BaLuO₄Y (P2₁/c), temperature: 300 by Boltzmann equation in PET-MAD, on a structure that the potential relaxed and DFT didn't → direction-averaged lattice thermal conductivity at room temperature from the phonon BTE with a machine-learning interatomic potential 4.84 W/(m K), lattice thermal conductivity (LTC) along the highest-LTC direction, MLFF-based BTE, 300 K 6.65 W/(m K), LTC in the most thermally resistive direction at room temperature from the phonon Boltzmann equation with MLIP force constants 3.56 W/(m K), lattice thermal conductivity anisotropy ratio κ_max/κ_min at room temperature (BTE, machine-learned potential) 1.87, isotopically pure mean κ_L at room temperature (MLIP, BTE) 4.85 W/(m K), mode-averaged relative phonon linewidth ⟨Γ/ω⟩ (MLFF + BTE, 300 K) 2.18 %
kyawthuite (bismuth antimonate) (C2/c), temperature: 300, mass of: Bi, mass: 121.8 by Boltzmann equation in r2SCAN, with Bi's mass set to 121.8 → share of κ_lat due to interband phonon tunnelling at room temperature (r2SCAN, Boltzmann equation, mass substitution on one element) 3.75 %, four-phonon scattering fraction for heat-carrying modes at room temperature from the Boltzmann transport equation with r2SCAN and an altered atomic mass for one element 7.0 %, mean free path above which phonons carry half of the heat at room temperature (Boltzmann transport equation, r²SCAN, altered mass for one element) 33.8 nm, r2SCAN phonon thermal conductivity in the a direction at room temperature from Boltzmann transport theory with one element's mass artificially altered 9.27 W/(m K), κ_L along b at room temperature (r2SCAN, phonon BTE, modified mass for one element) 7.69 W/(m K), r²SCAN Boltzmann transport lattice thermal conductivity κ_lat along c at room temperature with an artificial mass for one element 10.14 W/(m K)
double perovskite ErNbO₆Sr₂, temperature: 300, mass of: Nb, mass: 180.9 by Boltzmann equation in r2SCAN, with Nb's mass set to 180.9 → share of κ_lat due to interband phonon tunnelling at room temperature (r2SCAN, Boltzmann equation, mass substitution on one element) 16.00 %, four-phonon scattering fraction for heat-carrying modes at room temperature from the Boltzmann transport equation with r2SCAN and an altered atomic mass for one element 11.0 %, mean free path above which phonons carry half of the heat at room temperature (Boltzmann transport equation, r²SCAN, altered mass for one element) 17.7 nm, r2SCAN phonon thermal conductivity in the a direction at room temperature from Boltzmann transport theory with one element's mass artificially altered 3.10 W/(m K), κ_L along b at room temperature (r2SCAN, phonon BTE, modified mass for one element) 3.09 W/(m K), r²SCAN Boltzmann transport lattice thermal conductivity κ_lat along c at room temperature with an artificial mass for one element 3.30 W/(m K)
CaGe(BO3)2 (R-3) by Boltzmann equation in r2SCAN → off-diagonal share of the lattice thermal conductivity at room temperature from r2SCAN Boltzmann transport 2.15 %, lattice thermal conductivity anisotropy κ_max/κ_min at room temperature (r2SCAN) 1.85, smallest principal value of the lattice thermal conductivity tensor at room temperature calculated with the r²SCAN functional 8.37 W/(m K), r2SCAN average phonon linewidth-to-frequency ratio at room temperature 1.1 %, r2SCAN BTE lattice thermal conductivity at room temperature, averaged over x, y and z 13.09 W/(m K)
Cu2MgSiSe3S (Cm) by r2SCAN+rVV10 → bulk modulus K 73 GPa
pyrochlore gadolinium zirconate, gap: HSE06, wavelength: 589, thickness: 500 by an independent-particle absorption spectrum (r2SCAN, shifted to HSE06's gap) → calculated optical absorption edge minus bandgap 0.67 eV, real part of the complex refractive index at 589 nm 2.08, birefringence value (Δn) at λ = 589 nm 0.000
MgCN₂ (magnesium cyanamide) (R-3m) by r2SCAN, of the electrons alone, at long wavelengths → index of refraction (n) 1.795, linear birefringence 0.508
CaGa₂Te₄ (Cccm), temperature: 300 by DFT-HSE06 → phonon thermal conductivity along c at room temperature from Boltzmann transport calculations with the HSE06 hybrid functional 0.74 W/(m K)
TaSb₂ (tantalum diantimonide) (C2/m) by optB86b-vdW → average volume per atom 23 Å^3/atom
(110)-oriented CaO₄Pd₂ surface (I4₁/a) by DFT-r2SCAN → surface energy per unit area 1.2 J/m²
BeCdSi2As4 (I-4) by strained cells' stresses (r2SCAN) → longitudinal elastic stiffness given to AMSET 137 GPa
C₄Ca₃Rh (C2/m) by r2SCAN, from the Fermi surface → average unscreened plasma frequency 2.47 eV